orthorhombic ordered Cd$_{0.8}$Hg$_{0.2}$S (space group Imm2, no. 44) by WC → mean atomic volume 25.1 A^3/atom
CaInF6 (space group Fm-3m) by PBEsol → mean atomic volume 20.0 A^3/atom
cubic INaO$_{6}$Sr$_{2}$ (space group Fm$\bar{3}$m, no. 225) by WC → mean atomic volume 13.5 A^3/atom
monoclinic Al$_{5}$InSSe$_{5}$ (space group Cm, no. 8) by rev-vdW-DF2 → mean atomic volume 25.3 A^3/atom
orthorhombic AsFe$_{2}$NbPZr (space group Pmn2$_{1}$, no. 31) by r²SCAN → mean atomic volume 13.8 A^3/atom
tetragonal Hg$_{2}$PoTe (space group P4/mmm, no. 123) by PET-MAD-S 1.6 (machine-learned potential) → mean atomic volume 29.3 A^3/atom
rhombohedral Al$_{4}$CuNi$_{2}$ (space group R$\bar{3}$m, no. 166) by PBEsol → mean atomic volume 13.3 A^3/atom
Ag7Cu2 (space group C2/m) by EAM (force field) → mean atomic volume 16.1 A^3/atom
Ba3Lu2O5Te (space group P4/mmm) by r²SCAN → mean atomic volume 20.5 A^3/atom
hexagonal Ca$_{3}$Ge$_{2}$In$_{3}$Ni (space group P$\bar{6}$2m, no. 189) by PET-OMat-S (machine-learned potential) → mean atomic volume 23.1 A^3/atom
tetragonal GdPtSi (space group I4$_{1}$md, no. 109) by SevenNet-0 (machine-learned potential) → mean atomic volume 20.7 A^3/atom
cubic CdS$_{4}$Sn$_{3}$ (space group Pm$\bar{3}$m, no. 221) by r²SCAN → mean atomic volume 23.4 A^3/atom